DFT results

[HSE06] La2O2(SO4) (space group C2/c): energy of formation = -2.8 eV/atom